Calculated properties

Compound  System  Method  Remark  Result
lateral Al transport along the coincidence interface of the (111) face of Rh with the Si-terminated (111) face of 3C-SiC  4:3 coincidence cell, rotation angle 30°, SiC strained by 0.7% and 0.7%  RPBE  the same calculation in r2SCAN missed its lab check; an idealized interface  E_m of the substitutional Al–Rh vacancy pair along [-101] 1.49 eV; E_m of the substitutional Al–Rh vacancy pair along [1-21] 1.49 eV
Al transport along the Σ5 (001) twist grain boundary in fcc Rh  -  RPBE  the same calculation in r2SCAN missed its lab check  E_m of the substitutional Al–Rh vacancy pair along [310] 0.58 eV; E_m of the substitutional Al–Rh vacancy pair along [-130] 0.60 eV; aluminum interstitial or interstitialcy migration barrier in the [310] direction 0.61 eV; aluminum interstitial or interstitialcy migration barrier in the [-130] direction 0.62 eV